Computed values

Experiment gives Cu2SiS3 (Cc) a density of 3.63 g/cm³ (low-temperature).
Q: What does GGA-PBE give for monoclinic Cu2SiS3?
A: The crystallographic density Dx is 3.89 g/cm³, the energy relative to the most stable decomposition products is 15 meV atom⁻¹ and the crystal binding energy relative to isolated atoms is 3.91 eV atom⁻¹.

Task: estimate the GGA-PBE result for CaBiO2I (Cmcm).
Answer: crystallographic density Dx 6.05 g/cm³, energy relative to the most stable decomposition products -62 meV atom⁻¹ and crystal binding energy relative to isolated atoms 4.21 eV atom⁻¹

Task: estimate the r²SCAN result for Cs2Au2Sn (I-42d).
Answer: crystallographic density Dx 6.86 g/cm³, energy relative to the most stable decomposition products -18 meV atom⁻¹ and crystal binding energy relative to isolated atoms 2.72 eV atom⁻¹

Q: What does r2SCAN+rVV10 give for NaAg2EuTe4 (I4mm)?
A: The crystallographic density Dx is 6.89 g/cm³, the energy relative to the most stable decomposition products is -6 meV atom⁻¹, the crystal binding energy relative to isolated atoms is 3.25 eV atom⁻¹ and the density of states at the Fermi energy is 0.53 per eV per atom.

Q: What does GGA-PBE give for ScRuP (P-62m)?
A: The crystallographic density Dx is 6.51 g/cm³, the energy relative to the most stable decomposition products is -184 meV atom⁻¹, the crystal binding energy relative to isolated atoms is 5.98 eV atom⁻¹ and the density of states at the Fermi energy is 0.32 per eV per atom.

Task: estimate the r²SCAN result for calcium silicon nitride (Pna2_1).
Answer: crystallographic density Dx 3.22 g/cm³ and crystal binding energy relative to isolated atoms 5.51 eV atom⁻¹

Q: What does r2SCAN+rVV10 give for Cs2CdSe2 (Ibam)?
A: The crystallographic density Dx is 4.71 g/cm³, the energy relative to the most stable decomposition products is -39 meV atom⁻¹ and the crystal binding energy relative to isolated atoms is 2.88 eV atom⁻¹.

Q: What does r2SCAN+U give for CoMnF4 (P2/m)?
A: The crystallographic density Dx is 4.29 g/cm³.